Calculated properties

formula & symmetry & case & method & remark & result \\
\hline
cubic NbFe$_{2}$In & #225 & - & r2SCAN & - & unit-cell parameter a 6.088 Å; density ρ 9.402 g/cm^3; mean distance to the closest neighbouring atom 2.636 Å; shortest interatomic distance d$_{min}$ 2.636 Å \\
orthorhombic Hf$_{2}$Zr$_{2}$Al$_{3}$ & #65 & neutral Hf-on-Al antisite (site 1 of 2), 28-atom supercell, referenced to the pure elements & vdW-DF3-opt1 & doubtful: it includes the strain energy of another functional's geometry & formation energy 1.98 eV \\
monoclinic BaAu$_{3}$Ge & #12 & - & PBEsol & - & unit-cell parameter a 9.098 Å; lattice parameter b 9.126 Å; cell parameter along the c axis 5.462 Å \\
Mg4YCu2 & R-3m & neutral Y vacancy, 28-atom cell, from the pure elements & PET-MAD-S 1.6 (machine-learned potential) & - & formation energy 1.77 eV \\
tetragonal ZrAu$_{2}$Al$_{2}$ & #129 & (100) facet, 4.1 Å thick & HSE06 & - & calculated energy gap 0.00 eV \\
orthorhombic Mn$_{3}$VCr$_{3}$Ru & #47 & - & PBEsol & doubtful & Poisson's ratio (Voigt–Reuss–Hill average) 0.302; longitudinal wave speed c$_{L}$ in a polycrystal 6.049 km s⁻¹; transverse sound velocity v$_{t}$ of the polycrystalline aggregate 3.221 km s⁻¹; Debye temperature Θ$_{D}$ from the average sound velocity 471.7 K \\
orthorhombic VW$_{5}$Mo$_{6}$ & #71 & - & optB88-vdW & - & N(E) within ~0.4 eV of E$_{F}$ 0.523 states/eV per atom \\
tetragonal GaAl$_{3}$As$_{2}$Sb$_{2}$ & #115 & - & vdW-DF-cx & - & calculated largest gap near E$_{F}$ 0.871 eV; calculated HOMO-LUMO gap 0.871 eV \\